First-principles data

Crystal, Case, Theory, Formation energy [eV per atom]
copper monoselenide (CuSe), 2D sheet, DFT-PBEsol, 0.0